Simulation summary

formula  symmetry  observed  theory  result
SrO2  I4/mmm, #139  density = 4.78 g/cm³  r2SCAN  theoretical density 4.76 g/cm³; decomposition energy ΔEd (compound minus competing phases) 9 meV atom⁻¹; cohesion energy 4.58 eV atom⁻¹
Zr5Al2C3  R-3m, #166  -  r2SCAN  ρph(300 K) along the most conductive axis 21.23 uOhm cm